Calculated properties

compound, case, functional, remark, vacuum-level shift upon adsorption (vs. the adsorbate-free surface) [eV]
fluorinated (001)-oriented m-HfO₂ slab with 7.6 bridge-bonded F atoms per nm², "intact adsorbed N2O, θ = 0.95 nm⁻²", r2SCAN on r2SCAN+rVV10 geometries, "one of several forms of this termination; the surface is metastable, as it has a lower form", -0.39